Calculated properties

| crystal | space group | system | functional | remark | CBM effective mass [m_e] | experiment |
|---|---|---|---|---|---|---|
| Ga4ScBN6 | P3m1, No. 156 | - | DFT-LDA | - | 0.25 | - |
| Sr2NF | R-3m, No. 166 | - | optB88-vdW | - | 0.33 | - |
| 4H-SiC | P63mc, No. 186 | - | DFT (PBE) | - | 0.36 | electron mass = 0.4 m_e (4H, per valley with 3 valleys, used for Richardson constant on (0001)) |
| matlockite-type BaFI | P4/nmm, No. 129 | - | DFT (PBEsol) | - | 0.46 | - |
| LuScO3 | R3m | on the lattice of InScO3 | DFT (PBEsol) | - | 0.85 | - |
| norsethite MgBaC2O6 | R-3m, No. 166 | +2.25% biaxial strain in the (10-10) plane | DFT (PBE) | - | 0.96 | - |
| NbTaO5 | P2/m, No. 10 | -0.5% biaxial strain in the (100) plane | DFT (PBEsol) | doubtful | 0.71 | - |
| Hf2ZrGeO8 | P2/m | -1.5% biaxial strain in the (001) plane, other dimensions held | r2SCAN meta-GGA | - | 0.57 | - |
| cubic TiSrO3 | - | +1% biaxial strain in the (001) plane | DFT-LDA | - | 0.56 | TiSrO3 (Pm-3m): electron mass = 1.3 m_e (density-of-states, degenerate n-type, Schottky barrier tunnelling) |
| paraelectric CsH2PO4 | - | - | DFT (PBEsol) | - | 0.47 | - |
| Sn2Pb3SSe4 | Cm | - | r2SCAN meta-GGA | doubtful: the gap is so narrow that the bands may be inverted | 0.13 | - |
| SnS2 | - | 2D sheet | WC | - | 0.39 | - |
| Ge2ZrSnO6 | Fm-3m, No. 225 | - | mBJ | - | 0.37 | - |
| CdMgSSe | P3m1 | - | PBE+D3(BJ) | - | 0.16 | - |
| In2BiYO6 | P-3m1, No. 164 | - | DFT (PBE) | - | 0.47 | - |
| SnHf2SiO8 | I-4m2, No. 119 | - | DFT (PBE) | - | 0.55 | - |